Simulation summary

compound, space group, system, functional, remark, formation enthalpy [eV]
Ag2RhCl6, R-3, "neutral Ag vacancy, 36-atom cell, from the pure elements", OFR2, doubtful: it includes the strain energy of another functional's geometry, 1.01